{"compound": "B2 ZnEr", "method": "DFT-r2SCAN", "real part of the dielectric constant at a wavelength of 633 nm": 2.8, "ε″(633 nm)": 18}
{"compound": "Fe2GaSi", "space_group": "Pm-3m", "method": "DFT-r2SCAN", "real part of the dielectric constant at a wavelength of 633 nm": 6.5, "ε″(633 nm)": 23}
{"compound": "Sr2LaSe3", "space_group": "C2/m", "method": "r²SCAN+rVV10", "real part of the dielectric constant at a wavelength of 633 nm": 2.3, "ε″(633 nm)": 1.3}
{"compound": "Ta2NiSi", "space_group": "Amm2", "method": "DFT-r2SCAN", "real part of the dielectric constant at a wavelength of 633 nm": 4.0, "ε″(633 nm)": 20}
{"compound": "hafnium zirconium nitride Hf₂ZrN₂", "space_group": "R3̄m, No. 166", "method": "DFT-r2SCAN", "real part of the dielectric constant at a wavelength of 633 nm": -4.4, "ε″(633 nm)": 18}
{"compound": "scandium iron germanide ScFe₂Ge₂", "space_group": "I4/mmm, No. 139", "method": "DFT-r2SCAN", "real part of the dielectric constant at a wavelength of 633 nm": -1.4, "ε″(633 nm)": 18}
{"compound": "TlAg2TeBr8", "space_group": "P2/m", "method": "r²SCAN+rVV10", "real part of the dielectric constant at a wavelength of 633 nm": 8.7, "ε″(633 nm)": 4.0}
{"compound": "intermetallic Ca₂InBi₆", "space_group": "C2/m, No. 12", "method": "r²SCAN+rVV10", "real part of the dielectric constant at a wavelength of 633 nm": -12, "ε″(633 nm)": 25}
{"compound": "intermetallic RhPdSn₆", "space_group": "C2/m, No. 12", "method": "DFT-r2SCAN", "real part of the dielectric constant at a wavelength of 633 nm": -12, "ε″(633 nm)": 26}
{"compound": "Sc5ZrSb6", "space_group": "C2/m", "method": "r²SCAN+rVV10", "real part of the dielectric constant at a wavelength of 633 nm": 8.7, "ε″(633 nm)": 16}
{"compound": "Ba4Ag5Au2", "space_group": "P2/m", "method": "DFT-r2SCAN", "real part of the dielectric constant at a wavelength of 633 nm": -4.9, "ε″(633 nm)": 12}
{"compound": "AuCu3-type UGe₃", "method": "DFT-r2SCAN", "real part of the dielectric constant at a wavelength of 633 nm": -6.0, "ε″(633 nm)": 32}
{"compound": "In₂Cu₂Ni₂ZrHf", "space_group": "P4̄m2, No. 115", "method": "DFT-r2SCAN", "real part of the dielectric constant at a wavelength of 633 nm": 1.0, "ε″(633 nm)": 13}
{"compound": "Sb₈Se₃", "space_group": "R3̄m, No. 166", "method": "r²SCAN+rVV10", "real part of the dielectric constant at a wavelength of 633 nm": 14, "ε″(633 nm)": 40}
{"compound": "intermetallic Sr₂AgGa₂", "space_group": "C2/m, No. 12", "method": "DFT-r2SCAN", "real part of the dielectric constant at a wavelength of 633 nm": -4.4, "ε″(633 nm)": 15}
{"compound": "intermetallic Y₆Ni₂Zn", "space_group": "Immm, No. 71", "method": "DFT-r2SCAN", "real part of the dielectric constant at a wavelength of 633 nm": -5.0, "ε″(633 nm)": 18}